Computed values

HSE06-D3(BJ)//r2SCAN+rVV10 gives the reaction H* + H* → H2(g) (recombinative desorption; both atoms leave one Ge atom) with both atoms from the first of two neighbouring top atoms that aren't dimerised (GeH-H and SnH-H) on H-covered Ge(001)-2×1 (cell cross-section 2.56 nm² parallel to the surface) (remark: r2SCAN+rVV10 missed its lab check on barriers) a reaction barrier of 1.73 eV and a reverse barrier from the adsorbed products of 0.85 eV. HSE06-D3(BJ)//r2SCAN+rVV10 gives the reaction SiHCl3 → SiHCl2* + Cl* on bare Si(100), with buckled dimers (p(2×2)) (1.18 nm² cell) (remark: r2SCAN+rVV10 missed its lab check on barriers; a lower path may exist) an activation energy E_a referenced to the adsorbed state of 0.17 eV and a transition-state energy relative to the separated reactants of -0.44 eV. r2SCAN+rVV10 predicts that the etch step (*O)3SiF + HCl(g) + H2O(g) → (*O)2SiClF + *OH + H2O(g) (HCl breaking the Si-O back bond, with H2O as the proton's relay) on OH-functionalized amorphous SiO2 at 4.1 OH/nm² (attack on the 1.63 Å bond of the Si with pre-reaction bonds to F (1.58 Å) and O (1.60, 1.61, 1.63 Å), in a cell of 1.45 nm²) (remark: this method missed its lab check on barriers; a lower path may exist; one patch of a glass that a learned potential made; one site of one small amorphous model; the reference surface relaxed to a lower form; the surface is metastable, as it has a lower form) has a forward barrier from the adsorbed state of 1.15 eV, a transition-state energy relative to the separated reactants of 0.08 eV, a reverse barrier from the adsorbed products of 1.62 eV and an overall activation energy (maximum energy rise from any state to any later state, desorption included) of 1.15 eV. r2SCAN+rVV10 gives the reaction CH3O3S* + H2O → MeSO3H + OH* at a full inhibitor layer of methanesulfonic acid (bound by MeSO3H + OH* → CH3SO3* + H2O; 4.2 per nm²) on a-HfO2 with an OH site density of 6.7 sites/nm² (cell footprint 1.19 nm²) (remark: this method missed its lab check on layers' densities and losses; a higher saddle may lie on the way; one patch of a glass that a learned potential made) an activation energy E_a referenced to the adsorbed state of 2.56 eV and a transition-state energy relative to the separated reactants of 1.55 eV. r2SCAN on r2SCAN+rVV10 geometries gives the reaction Zr-O + H2 → Zr-H + H-O of one molecule with one Zr-O bond in ZrO2 with an amorphous structure (representative scissile bond of 2.02 Å, attacked Zr center 7-fold coordinated by O, departing O 3-fold by Zr, angled 107° and 145° from that bond) (remark: barely checked against measurements; a learned potential made the glass; other bonds change too; probably about 0.2 eV too low, to judge by coupled cluster on molecules; the search is unsure in glasses with a metal; includes the molecule's move from another atom, where it may react more easily; the attacked bond doesn't fully break) a reaction barrier measured from the molecule's most stable state beside the bond of 1.46 eV. PBE0-D3(BJ) on r2SCAN+rVV10 geometries predicts that the reaction Si-O + NH3 → Si-NH2 + H-O of one molecule with one Si-O bond in amorphous Al2SiO5 (at one 1.61 Å bond picked for a low transition state, with the attacked Si bonded to 4 O, and the leaving O to 1 Si and 1 Al at an angle of 122° to the bond) (remark: barely checked against measurements; a learned potential made the glass; other bonds change too; probably about 0.2 eV too low, to judge by coupled cluster on molecules; the search is unsure in glasses with a metal; includes the molecule's move from another atom, where it may react more easily; the attacked bond doesn't fully break) has a reaction barrier measured from the molecule's most stable state beside the bond of 1.21 eV. optB88-vdW//r2SCAN+rVV10 gives the reaction Cl* + AsH3 → AsH2* + HCl on dimerized (100) face of Si0.5Ge0.5 (2×1 reconstruction, every dimer atom singly Cl-terminated) (cell footprint 1.22 nm²) (remark: r2SCAN+rVV10 missed its lab check on barriers; one random arrangement of the alloy) an activation energy E_a referenced to the adsorbed state of 1.06 eV and a transition-state energy relative to the separated reactants of 0.85 eV. optB88-vdW//r2SCAN+rVV10 gives the reaction MoF6 → MoF5* + F* on clean (0001) surface of cobalt (cell footprint 0.84 nm²) (remark: r2SCAN+rVV10 missed its lab check on barriers) an activation energy E_a referenced to the adsorbed state of 0.72 eV and a transition-state energy relative to the separated reactants of -0.71 eV. RPBE//r2SCAN+rVV10 predicts that the ligand transfer F* + Hhfac → hfac* + HF, which hands hfac to the added Zr atom (originally bonded to 6 F) on β-ZrF4(100) decorated with a single ZrF4 unit (simulation cell with a 1.54 nm² cross-section parallel to the surface) (remark: r2SCAN+rVV10 missed its lab check on barriers; a lower path may exist; the saddle may be that of another motion) has an activation energy E_a, referenced to the adsorbed state of 1.05 eV, a transition-state energy relative to the separated reactants of 1.09 eV and a reverse barrier from the adsorbed products of 0.04 eV. RPBE//r2SCAN+rVV10 gives the reaction MoF6 → MoF5* + F* (dissociative adsorption) on uncovered Ru(0001) surface (cell cross-section 1.01 nm² parallel to the surface) (remark: r2SCAN+rVV10 missed its lab check on barriers; a barrierless path may exist) an E_a (relative to the adsorbed state) of 0.04 eV, a transition-state energy relative to the separated reactants of 0.26 eV, a reverse reaction barrier of 0.50 eV and an overall kinetic barrier (largest cumulative energy climb between any state and a later one) of 0.26 eV. rev-vdW-DF2//r2SCAN+rVV10 predicts that the reaction O-H* + Hf(MeCp)2Me(OMe) → O-Hf(MeCp)2Me* + MeOH (Hf(MeCp)2Me(OMe) = methoxo(methyl)bis(methylcyclopentadienyl)hafnium) on amorphous MoO3 with 4.1 OH per nm² (a model of molybdenum's native oxide) (1.46 nm² cell) (remark: r2SCAN+rVV10 missed its lab check on barriers; a lower, reacted state exists; an electron probably moves on adsorption; from a constrained structure, not a true saddle; one patch of a glass that a learned potential made) has an activation energy E_a referenced to the adsorbed state of 0.13 eV. rev-vdW-DF2//r2SCAN+rVV10 predicts that the reaction SiH3CH3(g) → SiH2CH3* + H* (dissociative adsorption; SiH2CH3 goes to the Sn atom and H to the Si atom) at the two atoms of one dimer (bare Si and bare Sn) on adsorbate-free Si(001)-(2×1) (cell cross-section 2.36 nm² parallel to the surface) (remark: r2SCAN+rVV10 missed its lab check on barriers; the saddle covers only part of the step) has an E_a (relative to the adsorbed state) of 0.28 eV and a transition-state energy relative to the separated reactants of -0.28 eV. HSE06-D3(BJ)//r2SCAN+rVV10 predicts that the ligand transfer F* + Al(CH3)3 → CH3* + AlF(CH3)2, which hands CH3 to a top Zn atom (originally bonded to 4 F and 1 O; already with 1 CH3 in place of as many F; already 4.5 Å from its original site) on fluorinated wurtzite ZnO(10-10) with 11.9 F/nm² (simulation cell with a 1.34 nm² cross-section parallel to the surface) (remark: r2SCAN+rVV10 missed its lab check on barriers; a higher saddle may lie on the way; a lower path may exist; the barrier may be largely the molecule's release from another site; the surface is metastable, as it has a lower form) has an activation energy E_a, referenced to the adsorbed state of 1.04 eV, a transition-state energy relative to the separated reactants of -0.89 eV, a backward barrier from an intermediate of 0.25 eV and an overall energy barrier, desorption included (largest energy rise from any state to any later state) of 1.53 eV. rev-vdW-DF2//r2SCAN+rVV10 gives the reaction Co(CO)3(NO) → O* + C3CoNO3* on clean (111) surface of copper (cell footprint 0.88 nm²) (remark: r2SCAN+rVV10 missed its lab check on barriers) an activation energy E_a referenced to the adsorbed state of 0.73 eV and a transition-state energy relative to the separated reactants of 0.25 eV. ωB97M-V//r2SCAN+rVV10 predicts that the reaction O-H* + O-WF5* → (O)2WF4* + HF (later ligand exchange; following O-H* + WF6 → O-WF5* + HF; the grafted W is bonded to one O of the surface) on hydroxylated α-Al2O3(0001) with 15.3 bridging OH/nm² (cell cross-section 1.37 nm² parallel to the surface) (remark: r2SCAN+rVV10 missed its lab check on barriers) has a reaction barrier of 1.35 eV and a reverse barrier from the adsorbed products of 1.67 eV. rev-vdW-DF2//r2SCAN+rVV10 predicts that the reaction Ru(chd)(CO)3 → Ru(chd)(CO)2* + CO* (Ru(chd)(CO)3 = tricarbonyl(1,3-cyclohexadiene)ruthenium) at a full inhibitor layer of butanethiol (bound by BuSH → C4H9S* + ½ H2; 5.6 per nm²) on TiN(100) (clean surface) (cell footprint 1.78 nm²) (remark: not checked against measurements; from a constrained structure, not a true saddle; its electronic state is in doubt; the reference layer relaxed to a lower form) has an activation energy E_a referenced to the adsorbed state of 7.17 eV.